1. lanthanum palladium antimonide (La2Pd6Sb) (No. 12): r²SCAN ratio of absorption cross-section to particle volume for a small sphere suspended in water at wavelengths of 400 to 700 nm 17 μm²/μm³, ratio of absorption cross-section to particle volume for a small sphere suspended in water at wavelengths of 700 to 1350 nm 5.8 μm²/μm³
2. Ca2Mg3Ag intermetallic (No. 194): r²SCAN ratio of absorption cross-section to particle volume for a small sphere suspended in water at wavelengths of 400 to 700 nm 37 μm²/μm³, ratio of absorption cross-section to particle volume for a small sphere suspended in water at wavelengths of 700 to 1350 nm 3.0 μm²/μm³
3. Ca2Ag5Zn intermetallic (No. 63): r²SCAN ratio of absorption cross-section to particle volume for a small sphere suspended in water at wavelengths of 400 to 700 nm 30 μm²/μm³, ratio of absorption cross-section to particle volume for a small sphere suspended in water at wavelengths of 700 to 1350 nm 3.0 μm²/μm³
4. NbSb2 (I4/mcm): r²SCAN ratio of absorption cross-section to particle volume for a small sphere suspended in water at wavelengths of 400 to 700 nm 8.8 μm²/μm³, ratio of absorption cross-section to particle volume for a small sphere suspended in water at wavelengths of 700 to 1350 nm 5.7 μm²/μm³
5. yttrium palladium platinum silicide (Y2Pd3PtSi4) (No. 115): r²SCAN ratio of absorption cross-section to particle volume for a small sphere suspended in water at wavelengths of 400 to 700 nm 22 μm²/μm³, ratio of absorption cross-section to particle volume for a small sphere suspended in water at wavelengths of 700 to 1350 nm 7.3 μm²/μm³
6. Mg3Ni2Al (Fd-3m): r²SCAN ratio of absorption cross-section to particle volume for a small sphere suspended in water at wavelengths of 400 to 700 nm 15 μm²/μm³, ratio of absorption cross-section to particle volume for a small sphere suspended in water at wavelengths of 700 to 1350 nm 4.8 μm²/μm³
7. Ba3Ag4Ga4 (Immm): r²SCAN ratio of absorption cross-section to particle volume for a small sphere suspended in water at wavelengths of 400 to 700 nm 40 μm²/μm³, ratio of absorption cross-section to particle volume for a small sphere suspended in water at wavelengths of 700 to 1350 nm 4.8 μm²/μm³
8. La4PdGa12 intermetallic (No. 229): r²SCAN ratio of absorption cross-section to particle volume for a small sphere suspended in water at wavelengths of 400 to 700 nm 13 μm²/μm³, ratio of absorption cross-section to particle volume for a small sphere suspended in water at wavelengths of 700 to 1350 nm 3.5 μm²/μm³